Computed values

Compound	Space group	Method	Result
Y8Se	P-62m, no. 189	r²SCAN	mean Bader charge (Y) 0.26 e; mean Bader charge (Se) -1.67 e
Ti4GeC3	P63/mmc	r²SCAN	mean Bader charge (Ti) 1.67 e; mean Bader charge (Ge) -1.00 e; mean Bader charge (C) -1.89 e
ZrMnRb2S4	Fddd, no. 70	r²SCAN+rVV10	mean Bader charge (Rb) 0.84 e; mean Bader charge (Mn) 1.14 e; mean Bader charge (Zr) 1.98 e; mean Bader charge (S) -1.20 e
Pd2CuAs	Fm-3m	r²SCAN	mean Bader charge (Pd) -0.17 e; mean Bader charge (Cu) 0.29 e; mean Bader charge (As) 0.06 e
SrGa2(SeO3)4	P-1	r²SCAN	mean Bader charge (Sr) 1.72 e; mean Bader charge (Ga) 2.06 e; mean Bader charge (Se) 2.08 e; mean Bader charge (O) -1.18 e
Mg6YLa	P-6m2, no. 187	r²SCAN	mean Bader charge (La) 0.59 e; mean Bader charge (Y) 1.09 e; mean Bader charge (Mg) -0.28 e
Gd7O12	R-3, no. 148	r²SCAN	mean Bader charge (Gd) 2.17 e; mean Bader charge (O) -1.27 e
Al2CdTe2Se2	P1, no. 1	r²SCAN+rVV10	mean Bader charge (Cd) 0.70 e; mean Bader charge (Al) 2.11 e; mean Bader charge (Te) -1.14 e; mean Bader charge (Se) -1.32 e